First-principles data

Calculations on In2SnTe (space group Pmma) with r2SCAN yield a magnetic moment of 0.00 μB/atom.
With AFQMC on the volume (with the RPA's size correction), we obtain for cubic dirubidium telluride a volume by AFQMC of 50.47 Å³ per atom, a correction by AFQMC to the volume of -0.5 % and a bulk modulus by AFQMC of 16 GPa.
With r2SCAN+rVV10, we obtain for CuPdVP2 (space group Pmn21) a formation energy of -0.52 eV/atom.
Calculations on Y4CoSi2 (space group C2/m) with r2SCAN yield a largest atomic moment of 1.51 μB, a magnetisation of 0.05 T, a size of the spin polarisation at Fermi level of 20 % and a lead of parallel spins over the best other order of -59 meV per magnetic atom.
Calculations on Si3B22C4 (space group Cm) with r2SCAN yield a formation energy of -0.03 eV/atom.
Calculations on the (001) surface plane of AgMn3AsTe2 (space group Imm2) with r2SCAN+rVV10 (remark: may be polar) yield a surface energy of 0.18 J/m2.
Calculations on the (11-20) surface of Mn3CoGe2 (space group P-6m2) with r2SCAN yield a surface energy of 1.21 J/m2.
Calculations on Ru4Co3KO12 (space group P-1) with r2SCAN yield a formation energy of -1.18 eV/atom.
Calculations on GaIn2Hf3 (space group P63/mmc) with r2SCAN yield a largest atomic moment of 0.28 μB, a magnetisation of 0.13 T, a size of the spin polarisation at Fermi level of 11 % and a lead of parallel spins over the best other order of 39 meV per magnetic atom.
With r2SCAN, we obtain for W2BaO7 (space group C2/c) a density of 7.57 g/cm³, an energy above competing phases of 38 meV/atom and a cohesive energy of 6.38 eV/atom.
With r2SCAN, we obtain for MgThN2 (space group Pnma) a density of 8.50 g/cm³ and a cohesive energy of 5.77 eV/atom.
With r2SCAN, we obtain for AgCu2SbS4 (space group I-42m) a formation energy of -0.26 eV/atom.
Calculations on SnS3 (space group P-1) with r2SCAN+rVV10 yield a volume of 24.9 Å³/atom.
Calculations on the (210) surface plane of Ga2InMnTi4 (space group P4/mmm) with r2SCAN yield a surface energy of 1.72 J/m2.
With r2SCAN+rVV10, we obtain for NiZrSe5 (space group P21/m) a volume of 22.1 Å³/atom.
With G0W0 with the Bethe-Salpeter equation (from r2SCAN), we obtain for 2H-silver aluminium oxide an energy of the lowest direct exciton by G0W0 and the Bethe-Salpeter equation of 3.67 eV and a calculated binding energy of the exciton that the optical gap counts of 0.42 eV.
Calculations on Ir2Zn3Sn5 (space group P3) with r2SCAN yield a density of 8.98 g/cm³, an energy above competing phases of 24 meV/atom, a cohesive energy of 3.68 eV/atom and a states at Fermi level of 0.28 per eV per atom.
Calculations on Li2B4O7 (LB4) (space group I41cd) with r2SCAN yield a bulk modulus of 41 GPa.
Calculations on GaLu3C (space group Pm-3m) with PBEsol yield a magnetic moment of 0.00 μB/atom.
With r2SCAN+rVV10, we obtain for HfFeNS2 (space group R-3m) a largest atomic moment of 3.29 μB, a magnetisation of 0.00 T and a lead of parallel spins over the best other order of -56 meV per magnetic atom.
Calculations on HfCoS3 (space group R-3m) with r2SCAN+rVV10 yield a largest atomic moment of 1.75 μB, a magnetisation of 0.00 T and a lead of parallel spins over the best other order of -106 meV per magnetic atom.
Calculations on breyite (monocalcium silicate) with HSE06 yield a calculated band gap of 6.59 eV.
With r2SCAN, we obtain for LuGa3O6 (space group C2/c) a magnetic moment of 0.00 μB/atom.
Calculations on wurtzite magnesium telluride with r2SCAN+rVV10 yield a magnetic moment of 0.00 μB/atom.